Compound & Symmetry & Case & Functional & Remark & Result & experimental value \\
\hline
HfTiN$_2$ & #59 & - & GGA-PBEsol & - & mean atomic volume 10.4 A^3/atom & - \\
ferroelectric NaNO$_2$ & - & F substituting for O, 1 in every 16 substituted & r2SCAN meta-GGA & - & total spin moment m$_s$ of the cell 1 Bohr magnetons; maximum local spin moment 0.489 Bohr magnetons & - \\
Ga$_2$Al$_3$P$_5$ & #8 & neutral P vacancy (site 1 of 5), 30-atom supercell & DFT-LDA & doubtful & total spin moment m$_s$ of the cell 0.000 Bohr magnetons; maximum local spin moment 0.000 Bohr magnetons & - \\
ZrTiN$_2$ & #12 & - & PET-MAD-S 1.6 (machine-learned potential) & - & mean atomic volume 10.9 A^3/atom & - \\
InGa$_2$N$_3$ & #156 & - & GGA-PBEsol & - & lattice constant a 3.295 Å; c 16.23 Å & - \\
GaS & - & sheet & GGA-PBEsol & - & lattice constant a 3.567 Å; cell length b 6.176 Å; mean NN distance 2.329 Å; vertical height h between the lowest and highest atoms 4.612 Å; average distance between Ga and its 4 nearest neighbours 2.356 Å & - \\
TiSnS$_2$Se$_2$ & #12 & sheet, 2-layer & PBE+D3(BJ) & - & cleavage energy 0.38 J/m² & - \\
(110) Heusler FeCo$_2$Si surface & - & 7.8 Å thick layer & GGA-PBE & - & electronic density of states near the Fermi level (within about 0.2 eV) 0.602 states/eV per atom; near-E$_F$ spin polarization -19.20 %; maximum local spin moment 2.907 Bohr magnetons & - \\
AgCd$_2$AlTe$_4$ & #25 & neutral Al self-interstitial, 32-atom supercell & r2SCAN meta-GGA & - & electronic density of states near the Fermi level (within about 0.4 eV) 0.113 states/eV per atom & - \\
Nb$_3$CN$_2$ & #12 & - & PET-OMat-S (machine-learned potential) & without LO-TO splitting & ω$_{max}$(Γ) 688 cm⁻¹ & - \\
(001) Na surface & #223 & 4.1 Å thick layer & GGA-PBE & doubtful & mean NN distance 3.366 Å; shortest interatomic distance 3.248 Å & - \\
Mg$_5$Zn$_2$O$_7$ & #12 & Cu substituting for Mg (site 1 of 3), 10% Cu-doped & GGA-PBE & - & calculated largest gap near E$_F$ 1.394 eV; calculated energy of the lowest unoccupied state relative to the highest occupied state 0.254 eV & - \\
GaTe & #160 & sheet, 1-layer-thick film & HSE06@PBE & - & electron affinity χ 3.57 eV & - \\
Hf$_2$SnS$_3$O$_3$ & - & sheet & RPBE & doubtful & electron affinity χ 4.35 eV & - \\
(110) Li$_2$O surface & #225 & 8.2 Å thick layer & GGA-PBE & - & electron affinity χ 1.49 eV & - \\
β-Sn3N4 & P63/m & (0001) surface, 3.5 Å film & vdW-DF & - & calculated band-gap energy 1.19 eV & bulk Sn3N4 (γ, spinel, Fd-3m): band gap = 1.55 eV \\